DFT results

formula & case & functional & remark & energy of adsorption before reaction, with negative values for bound states [eV] & E_rxn (product vs. separated reactants) [eV] & E(product, best site found) − E(separated reactants) [eV] \\
\hline
uncovered Cu(111) surface & reaction H2 → H* + H* (dissociative adsorption), 0.88 nm² cell & RPBE//r2SCAN+rVV10 & not checked against measurements & 0.03 & 0.20 & -0.17 \\